{"compound": "monoclinic lutetium pyrogermanate", "space_group": "C2/m", "method": "r²SCAN", "mean electron effective mass [electron masses]": 0.42}
{"compound": "selenospinel Rh₂CuSe₄", "method": "r²SCAN", "electrons per atom (filled shells, Cu 3d)": 9.7, "band centre from the Fermi level (filled shells, Cu 3d) [eV]": -2.60, "electrons per atom (filled shells, Rh 4d)": 8.0, "band centre from the Fermi level (filled shells, Rh 4d) [eV]": -2.70, "electrons per atom (filled shells, Se 4p)": 4.4, "band centre from the Fermi level (filled shells, Se 4p) [eV]": -3.71}